First-principles data

Task: estimate the DFT (PBEsol) result for a Ta(Y) center in B2 YIn (substitution level 1/16).
Answer: substitution energy E_sub 2.83 eV

Task: estimate the DFT (PBEsol) result for a Ti(Pu) center in plutonium trichloride (P6_3/m) (substitution level 1/6).
Answer: substitution energy E_sub 2.75 eV

Q: What does MS-B86bl give for a S(P) center (next to 3 Mo and 3 W) in TaW2MoP4 (P3m1) (substitution level 1/16) (remark: doubtful: it includes the strain energy of another functional's geometry)?
A: The substitution energy E_sub is 1.06 eV.

Task: estimate the MACE-MPA-0+D3(BJ) (machine-learned potential) result for a Hf(Bi) center in BiIn3Se6 (P2_1/m) (substitution level 1/4).
Answer: substitution energy E_sub -2.47 eV

Task: estimate the DFT (r2SCAN) result for Ni substituting for Si (9-fold site) in Ta5Si3 (Fmmm) (1 in 12) (remark: doubtful).
Answer: substitution energy E_sub 0.57 eV

Task: estimate the DFT (PBEsol) result for a Ca(Nd) center in rock-salt neodymium phosphide (substitution level 1/16) (remark: doubtful).
Answer: substitution energy E_sub 1.11 eV

Task: estimate the r2SCAN+SOC result for a Pd(Au) center (next to 6 Al) in Sr2Au5Al5 (Pmmm) (substitution level 1/10) (remark: doubtful: it includes the strain energy of another functional's geometry).
Answer: substitution energy E_sub -0.42 eV

Q: What does hybrid DFT (HSE06) give for a Lu(Ti) center (14-fold site) in Ti2Ni (Fd-3m) (substitution level 1/16) (remark: doubtful: it includes the strain energy of another functional's geometry)?
A: The substitution energy E_sub is 1.00 eV.

Q: What does hybrid DFT (HSE06) give for a Cl(O) center (next to 2 Ti) in Ba3Ti2PbO9 (P-3m1) (substitution level 1/18) (remark: doubtful: it includes the strain energy of another functional's geometry)?
A: The substitution energy E_sub is 2.80 eV.

Task: estimate the DFT (r2SCAN) result for Hf substituting for Co in CoSn2 (I4/mcm) (1 in 8).
Answer: substitution energy E_sub -0.17 eV

Q: What does hybrid DFT (HSE06) give for Si substituting for P in In4PAs3 (Pm) (1 in 4) (remark: doubtful: it includes the strain energy of another functional's geometry)?
A: The substitution energy E_sub is 1.95 eV.

Q: What does MACE-MPA-0 (machine-learned potential) give for an Y(Ca) center (site 2 of 2) in CaPd3Si2 (Imm2) (substitution level 1/6)?
A: The substitution energy E_sub is -0.21 eV.

Task: estimate the DFT (PBEsol) result for Ti substituting for Hf in HfNb2P (Cmcm) (1 in 6).
Answer: substitution energy E_sub 0.39 eV

Q: What does hybrid DFT (HSE06) give for a Ge(As) center (site 2 of 3) in In6As5Sb (P-1) (substitution level 1/10) (remark: doubtful: it includes the strain energy of another functional's geometry)?
A: The substitution energy E_sub is 0.92 eV.

Q: What does PET-MAD-S 1.6 (machine-learned potential) give for a Lu(La) center in La3Pt4 (R-3) (substitution level 1/12)?
A: The substitution energy E_sub is -0.04 eV.

Q: What does SevenNet-l3i5 (machine-learned potential) give for an Au(Zn) center (site 2 of 2) in Ti12AgZn3 (P4/mmm) (substitution level 1/6)?
A: The substitution energy E_sub is -0.52 eV.